Calculated properties

Sn on Y's site in cubic Y2O3 (Ia-3) (on the 8a site with 6 O neighbours at a mean 2.28 Å) was studied in r2SCAN with HSE06 band edges (remark: this method missed its lab check), where its maximum stable charge state, q_max equals 1 e. Within HSE06, a Cr interstitial defect (Cr_i) in In4AsP3 (P-43m) (an ordered alloy) (remark: a lower state may be missing; a charge may not be stable; a further charge may be stable; this method missed its lab check) is found to have a maximum stable charge state, q_max of 2 e. Within HSE06, Al-site P (PAl) in AlSb is found to have a maximum stable charge state, q_max of 2 e and a lowest stable defect charge state of -1 e. F on C's site in C (Fd-3m) was studied in HSE06 (remark: a charge may not be stable; a further charge may be stable), where its maximum stable charge state, q_max equals 1 e and its lowest stable defect charge state equals -1 e.